DFT results

formula, case, method, remark, Ta-Ta bond length (min) [Å], length of the longest tantalum–tantalum bond [Å], Ta–N(ads) bond length [Å]
bare Ta(110) surface, "surface Ta atom (bonded to 10 Ta, and to N of the adsorbate; 0.3 Å above the adsorbate-free surface's top heavy atom; one of 4 alike) beside the adsorbed product of the step Ti(NMe2)4 → Ti(NMe2)3* + NMe2*, surface coverage 0.81 nm⁻²", r2SCAN+rVV10, the product may have lower forms, 2.81, 3.46, 2.24